DFT results

Q: What does HSE06 give for a sulfur substitutional on oxygen in monoclinic zirconia (space group P2_1/c, #14) (O site in a shell of 3 Zr, mean radius 2.09 Å, charge states 0 and -1 with net moments of 0 μB and 1 μB respectively) (remark: from an extrapolated curve; such values missed their lab check)?
A: The relaxation energy (charge -1, from the geometry of charge 0) is 0.63 eV and the Huang Rhys factor (charge -1, from the geometry of charge 0) is 14.

Task: estimate the transition-state theory on ωB97M-V//r²SCAN+rVV10 result for the reaction Hf(NMe2)4 → HfC8H24N4(H2)* (in which the surface's O-H bond parts, with what it took from the surface in brackets; Hf(NMe2)4 = tetrakis(dimethylamido)hafnium) at a full inhibitor layer of trimethoxy(propyl)silane (bound by Si(nPr)(OMe)3 + H* → SiC5H13O2* + CH4O; 1.6 per nm²) on amorphous Ta2O5 film surface with an areal OH density of 4.7/nm² (1.27 nm² slab cell, gas phase at 10 Pa) (remark: not checked against measurements; from a constrained structure, not a true saddle; one patch of a glass that a learned potential made; the slab has a lower form; the top may be a constrained point on the way into the layer; with estimated vibrations).
Answer: log10 of the rate constant of the reaction from the adsorbed state in s⁻¹ (250 °C) -0.4

Task: estimate the B2GP-PLYP-D3(BJ)//ωB97X-D3(BJ) result for gaseous Zr(NMe2)2(OH)2 (name: bis(dimethylamido)dihydroxozirconium) (remark: not checked against measurements; the ion is at best metastable).
Answer: adiabatic electron affinity -0.56 eV and anion vertical detachment energy 0.50 eV

Q: What does transition-state theory on ωB97M-V//PBE0-D3(BJ) give for the gas-phase reaction RuBr3 + NH3 → RuBr2(NH2) + HBr (remark: not checked against measurements; the products need a change of spin; the barrier from the reactants' complex may be much higher)?
A: The log10 of the rate per molecule in s⁻¹ under 100 Pa of the co-reactant (200 °C) is -2.6, the log10 of the rate per molecule in s⁻¹ under 100 Pa of the co-reactant (300 °C) is -1.6 and the log10 of the rate per molecule in s⁻¹ under 100 Pa of the co-reactant (400 °C) is -0.8.

Q: What does r²SCAN+rVV10 give for the reaction Si-O + HF → Si-F + H-O of one molecule with one Si-O bond in organosilicate glass (SiCOH) with one methyl group to three Si (modelled as Si30C10O55H30) (at one 1.61 Å bond picked as typical, with the attacked Si bonded to 4 O, and the leaving O to 2 Si at an angle of 132° to the bond, at the transition state) (remark: the glass is a bond-switching model; the highest of 2 saddles)?
A: The imaginary wavenumber with the rest of the glass held still is 489 cm-1, the distance from the attacked Si to the leaving O is 1.76 Å, the distance from the attacked Si to the molecule's F is 1.88 Å, the distance from the molecule's F to the transferred H is 1.27 Å and the distance from the leaving O to the transferred H is 1.12 Å.

Q: What does CCSD(T)//ωB97X-D3(BJ) give for the gas-phase dissociative electron attachment e⁻ + GaH3(SMe2) → GaH3⁻ + Me2S (remark: not checked against measurements)?
A: The thermochemical threshold energy at 0 K is 0.44 eV.

Task: estimate the r2SCAN result for nitrogen in an interstitial position in ordered Hf0.5Zr0.5O2 (space group Pc, #7) (polar orthorhombic phase, Hf and Zr in alternate (001) planes, charge -1, on the O site with 2 Zr at 2.04 to 2.16 Å and 1 Hf at 2.13 Å, atom: N with 1 O at 1.48 Å, 2 Zr at 2.09 to 2.19 Å and 1 Hf at 2.15 Å, part of the defect).
Answer: Bader charge of N (ground state) -0.92 e

Task: estimate the r2SCAN result for silica (SiO2) (space group P3_121, #152) (α-quartz type, uniaxial deformation normal to (0001), no lateral cell relaxation) (remark: past the peak, where the crystal may have given way).
Answer: strain energy (at 43.5% tensile strain) 1110.2 meV/atom

Task: estimate the harmonic transition-state theory on optB88-vdW//rev-vdW-DF2 result for Rh(CH2CHCH2)2(CH2CHCH)* dissociation into Rh(CH2CHCH2)2* and CH2CHCH* on Rh(211) (remark: the same calculation in rev-vdW-DF2 missed its lab check on barriers; the saddle is mainly another motion than the bond's breaking).
Answer: log10 of the forward rate constant in s⁻¹ (200 °C) 11.6, log10 of the forward rate constant in s⁻¹ (300 °C) 11.9, log10 of the forward rate constant in s⁻¹ (400 °C) 12.0 and log10 of the backward rate constant in s⁻¹ (300 °C, per site at unit coverages) 7.1

Task: estimate the r²SCAN+rVV10 result for MoO2Cl2 adsorbed on a full inhibitor layer of benzaldehyde (bound by benzaldehyde → C7H5O* + ½ H2; 2.0 per nm²) on Mo (110), bare (slab cell with a surface area of 1.54 nm²).
Answer: shortest distance from the molecule's O to the surface's Mo 2.05 Å, shortest distance from the molecule's Mo to an inhibitor's C 2.08 Å, height of the precursor's Mo above the undisturbed layer's top heavy atom 0.4 Å and net Bader charge of the adsorbed molecule -1.30 e

Q: What does scalar-relativistic PBE0 give for a pair of neutral F and Ba atoms in vacuum (lowest state found, head-on (180° c.m. scattering), c.m. energies) (remark: not checked against measurements)?
A: The distance of closest approach (at 1 eV) is 1.517 Å, the distance of closest approach (at 3 eV) is 1.465 Å, the distance of closest approach (at 10 eV) is 1.339 Å, the distance of closest approach (at 30 eV) is 1.162 Å, the distance of closest approach (at 100 eV) is 0.941 Å and the distance of closest approach (at 300 eV) is 0.727 Å.

Task: estimate the r²SCAN+rVV10 result for the etch step (*N)2(*NH)GeF + HF(g) → (*N)2GeF2···*NH2 (HF adding across the Ge-N back bond (to *NH); Ge in place of the reacting Si atom) on β-Si3N4(0001) with 6.0 NH2 and 6.0 NH per nm² (1.50 nm² cell) (remark: charges from the smooth valence density).
Answer: total Bader charge of the atoms that came from the gas (at the transition state) -0.23 e and total Bader charge of the atoms that came from the gas (with the products adsorbed) -0.23 e

Task: estimate the ωB97M-V//ωB97X-D3(BJ) result for the gas-phase dissociation SnMeEt⁻ → SnMe + C2H5⁻ (remark: not checked against measurements).
Answer: dissociation energy at 0 K 3.15 eV

Task: estimate the transition-state theory on r²SCAN-D4//PBE0-D3(BJ) result for the gas-phase reaction AlMe2(OiPr) + H2O → AlMe(OH)(OiPr) + CH4 (remark: not checked against measurements; the reactants first form a complex; the barrier from the reactants' complex may be much higher).
Answer: log10 of the rate per molecule in s⁻¹ under 100 Pa of the co-reactant (200 °C) 4.8, log10 of the rate per molecule in s⁻¹ under 100 Pa of the co-reactant (300 °C) 4.3 and log10 of the rate per molecule in s⁻¹ under 100 Pa of the co-reactant (400 °C) 4.1

Q: What does rev-vdW-DF2 give for Co(0001) slab with a CHC adsorbate layer (lateral cell area: 0.85 nm²) (remark: not checked against measurements)?
A: The mean formation energy per adsorbate (8.2 per nm², against CH4(g) and H2(g)) is 3.00 eV.

Q: What does B2GP-PLYP-D3(BJ)//ωB97X-D3(BJ) give for the gas-phase dissociative ionization e⁻ + EtCpH → C5H5 (SMILES [C]1=CC=CC1) + C2H5⁺ + 2 e⁻ (parent molecule: 1-ethylcyclopentadiene) (remark: this method's mean absolute error is over its lab check's limit)?
A: The thermochemical threshold energy at 0 K is 12.61 eV.